Calculated properties

At the r2SCAN level, LaAgGa5 (P4/mmm, no. 123) shows a V_zz at the Ag nucleus of -1.06 ×10²¹ V/m² and an EFG asymmetry (Ag) of 0.00.